* tetragonal ordered Sr0.75Ca0.25FeO3 [No. 123], neutral Sr vacancy (site 2 of 3), simulation box of 40 atoms: GGA-PBEsol (remark: doubtful) net μ_spin per cell 26.56 Bohr magnetons
* BiSO [I4/mmm]: SOGGA (remark: doubtful: the gap is so narrow that the bands may be inverted) electron effective mass 0.32 m₀